DFT results

yttrium copper silicide (YCu2Si2) [I4/mmm], (100)-oriented surface, 7.9 Å thick | LDA | density of states within about 0.2 eV of the Fermi energy: 0.469 states/eV per atom
HfPd2Cu intermetallic, (100)-oriented film, film thickness ca. 8 Å, Miller indices {110} in the underlying tetragonal lattice, Au substitution at the outermost Cu positions | HSE | density of states within about 0.2 eV of the Fermi energy: 0.566 states/eV per atom